DFT results

Crystal & Symmetry & Case & Functional & Result \\
\hline
AuSi & #12 & - & r²SCAN & unscreened plasma energy of free electrons 2.22 eV; least unscreened plasma energy over polarisations 1.46 eV; lowest plasmon 16.46 eV; interband onset 0.55 eV; sunlight absorbed by an opaque piece 51 %; daylight through a 10 nm film 17 % \\
PtAuSb4 & #14 & 121Sb Mössbauer spectrum & r²SCAN & mean isomer shift against InSb -1.30 mm/s \\
AgAs2 & #14 & - & r2SCAN shifted to the HSE06 gap & refractive index at 589 nm (at 43° from a) 3.59; refractive index at 589 nm (at 20° from c) 4.39; refractive index at 589 nm (along b) 4.72 \\
K5H4Cl & #166 & - & r2SCAN shifted to the HSE06 gap & refractive index at long wavelengths 1.57; electronic permittivity 2.46; refractive index at 589 nm 1.61; birefringence at long wavelengths 0.002; birefringence at 589 nm 0.002; Abbe number 21 \\
Mn2(HPO3)F2 & #62 & - & r2SCAN+U & field gradient Vzz (Mn) 0.81 ×10²¹ V/m²; field gradient's asymmetry (Mn) 0.84; quadrupole coupling size (Mn) 6.45 MHz; highest NQR line (Mn) 1.75 MHz; field gradient Vzz (H) 1.75 ×10²¹ V/m²; field gradient's asymmetry (H) 0.01 \\
La3Ag2Au9 & #71 & - & r²SCAN & states at Fermi level with spin-orbit coupling 0.43 per eV per atom \\
NbNi6In & P4/mmm & - & r²SCAN & interband ε2 (0.5 eV) 11; interband ε2 (0.75 eV) 56; interband ε2 (1 eV) 77; interband ε2 (1.25 eV) 58; interband ε2 (1.5 eV) 61; interband ε2 (2 eV) 26 \\
MgZr3Ti2 & #123 & - & r²SCAN & shear modulus 42.8 GPa; Young's modulus 109 GPa; Poisson ratio 0.28; density 5.12 g/cm³; hydrostatic bulk modulus 82.0 GPa; universal anisotropy index 0.54 \\